{"formula": "tetragonal rubidium cobalt fluoride Rb2CoF4", "sg": "I4/mmm", "case": "at T = 300 K", "xc": "r²SCAN+U", "cubic-to-harmonic force ratio in percent at classical thermal displacements": 26, "Γ_4ph as a percentage of Γ_total for heat-carrying phonons": 11, "tunnelling contribution as a percentage of thermal conductivity": 9}
{"formula": "tetradymite-type Bi2Te2Se", "case": "at T = 600 K", "xc": "r²SCAN+rVV10", "cubic-to-harmonic force ratio in percent at classical thermal displacements": 27, "Γ_4ph as a percentage of Γ_total for heat-carrying phonons": 13, "tunnelling contribution as a percentage of thermal conductivity": 15}
{"formula": "cubic Nb3 Sb2 Te5", "sg": "I-43m", "case": "at T = 600 K", "xc": "r²SCAN", "cubic-to-harmonic force ratio in percent at classical thermal displacements": 17, "Γ_4ph as a percentage of Γ_total for heat-carrying phonons": 3, "tunnelling contribution as a percentage of thermal conductivity": 5}
{"formula": "orthorhombic calcium vanadium oxide Ca2VO3", "sg": "Immm", "case": "at T = 600 K", "xc": "r²SCAN+U", "cubic-to-harmonic force ratio in percent at classical thermal displacements": 22, "Γ_4ph as a percentage of Γ_total for heat-carrying phonons": 16, "tunnelling contribution as a percentage of thermal conductivity": 4}